DFT results

WCl6 adsorbed on TiN(111), with a full layer of NH in the places of the next N, coverage 1.08 per nm², intact
functional: rev-vdW-DF2
remark: not checked against measurements; an idealized termination
adsorption energy E_ads (negative = exothermic): -1.76 eV

periclase (magnesium monoxide), migration of the nitrogen interstitial, path: the lowest for long-range travel, charge -1
functional: r²SCAN
remark: a rival form or path lies close; not checked against measurements
lowest eigenvalue of the saddle-point elastic dipole tensor relative to the orientation-averaged ground state (positive for lattice expansion): -7.5 eV
intermediate principal value of the saddle-point elastic dipole tensor relative to the orientation-averaged ground state (positive = expansive): 1.2 eV
highest principal value of the activation elastic dipole tensor (saddle point minus orientation-averaged ground state, positive for expansion): 10.8 eV

4H polytype of SiC (P6₃mc) with tin substituted for 6.25% of its silicon atoms (3.0×10²¹ dopants per cm³), periodically repeated neutral dopants, h site coordinated by 4 C, r2SCAN lattice constants of the pristine host, site symmetry 3m, no SOC
functional: HSE06 on r2SCAN geometries
remark: not checked against measurements; another form is close in energy, and other methods may prefer it
E(lowest split CBM level, doped) − E_CBM(undoped): -0.094 eV
unfolded spectral weight of the lowest component of the split conduction band minimum: 23 %
ΔE of the second-lowest split CBM level (doped minus undoped): 0.050 eV
CB-edge spectral weight in the 2nd-lowest split level: 44 %
dopant-induced energy shift of the third-lowest level arising from conduction-band-edge splitting: 0.229 eV
spectral weight of the third-lowest level into which the conduction band edge splits: 19 %

AuAl2 [Fm-3m], Au on Al's site paired with one Al vacancy
functional: r2SCAN + transition-state theory with r2SCAN vibrations
remark: this method missed its lab check on diffusion in compounds
log10 Dd (Dd in cm²/s, diffusivity of the defect itself, T = 300 °C): -11.1

WF6 adsorbed on bare β-Ga2O3(010), coverage 0.73 per nm², reacted: split into WF5 (on Ga and O) and F (on Ga), 1 W-F bond opened
functional: RPBE-D3//r2SCAN+rVV10
remark: not checked against measurements; the surface is metastable, as it has a lower form; other products may be lower
reactive adsorption energy relative to the gas-phase molecule (negative = exothermic): -2.46 eV

isolated B⁰–Pt⁰ atom pair, lowest-energy state found, zero impact parameter, as a function of c.m. collision energy
functional: scalar-relativistic Hartree-Fock
remark: not checked against measurements
turning-point distance for a collision energy of 300 eV: 0.627 angstrom
turning-point distance for a collision energy of 1000 eV: 0.4237 angstrom
turning-point distance for a collision energy of 3000 eV: 0.2774 angstrom

amorphous WO3 surface bearing 4.1 OH groups per square nanometer, a model of the native oxide on W metal, reaction O-H* + Hf(MeCp)2Me(OMe) → O-Hf(MeCp)2Me* + MeOH (Hf(MeCp)2Me(OMe) = methoxo(methyl)bis(methylcyclopentadienyl)hafnium), cell footprint 1.46 nm², gas pressure set to 10 Pa
functional: transition-state theory on HSE06-D3(BJ)//r2SCAN+rVV10
remark: r2SCAN+rVV10 missed its lab check on sticking probabilities; an upper limit; no saddle was found; one patch of a glass that a learned potential made
log10(net TOF / s⁻¹) at 150 °C, without competing reactions: 4.1
log10(net TOF / s⁻¹) at 250 °C, without competing reactions: 4.1
log10(net TOF / s⁻¹) at 350 °C, without competing reactions: 4.0
log10(net TOF / s⁻¹) at 450 °C, without competing reactions: 4.0

gaseous Cr(PF3)2, name: bis(trifluorophosphine)chromium
functional: ωB97M-V//ωB97X-D3(BJ)
Cr 4s character of the excess-electron orbital in the relaxed anion: 58 %
P 3s character of the excess-electron orbital in the relaxed anion: 9 %
Cr 3d character of the excess-electron orbital in the relaxed anion: 9 %
P 3p character of the excess-electron orbital in the relaxed anion: 8 %
share of the attached electron's orbital in the relaxed anion not accounted for by the isolated atoms' occupied shells: 14 %
excess-electron orbital RMS radius (optimised anion): 2.2 angstrom